First-principles data

Crystal, Symmetry, Theory, Result
tetragonal Cu2PbSnTe4, I-4, SevenNet-0 (machine-learned potential), shear modulus (Hill average) 6.55 GPa; Young's modulus (Hill average) 18.55 GPa; elastic constant C11 43.49 GPa; elastic constant C12 33.65 GPa; elastic constant C13 32.34 GPa; elastic constant C33 42.50 GPa
tetragonal CaZnO2, P-4m2, DFT (PBEsol), hole mass (harmonic mean over directions) 3.138 m_e